orthorhombic Mn2Pd8Te (space group #71); r2SCAN; electron occupation of the 5p subshell per tellurium atom 3.9; mean energy of the filled tellurium 5p states measured from the Fermi level -5.44 eV